formula  space group  system  method  remark  result
antimony adatom on silver (100)  -  -  transition-state theory on r2SCAN+rVV10  this method missed its lab check on barriers; the prefactor is assumed, and may be tenfold off  single-path rate of place exchange between adatom and surface atom at 25 °C 2.1 s⁻¹; single-path rate of place exchange between adatom and surface atom at 100 °C 560 s⁻¹; single-path rate of place exchange between adatom and surface atom at 250 °C 320000 s⁻¹; single-path rate of place exchange between adatom and surface atom at 400 °C 1.1e+07 s⁻¹
wurtzite AlN  P63mc  Ge on Al's site next to Mg on Al's site, charge -1, spin 1/2, about C1 symmetry, nucleus: Al with 4 N at 1.84 to 1.90 Å, 3.22 Å from the atom with the most spin  PBEsol on HSE06 geometries  this charge is never the stable one; the isotropic part lacks core polarization  isotropic hyperfine parameter a for ²⁷Al 23.2 MHz; ²⁷Al dipolar hyperfine coupling b (A_∥ = a_iso + 2b) 1.81 MHz
MgO (magnesium oxide)  No. 225  Al–N complex (Al(Mg)–N(O)), charge +1, spin 1/2, about C2v symmetry, nucleus: Al with 5 O at 1.95 to 1.99 Å and 1 N at 1.98 Å, part of the defect, 1.98 Å from the atom with the most spin  DD-PBE0 on HSE06 geometries  -  aluminum-27 nuclear quadrupole coupling eQV_zz/h -5.65 MHz; N↑ − N↓ in the atom's Voronoi cell -0.005 electrons
hexagonal gallium nitride  -  Be–Mn complex (Be(Ga)–Mn(Ga)), charge +1, spin 1, about Cs symmetry, nucleus: Ga with 4 N at 1.93 to 2.03 Å, 3.22 Å from the atom with the most spin, mean of 2 alike  DD-PBE0 on HSE06 geometries  -  e²qQ/h for ⁶⁹Ga 22.7 MHz; N↑ − N↓ in the atom's Voronoi cell 0.007 electrons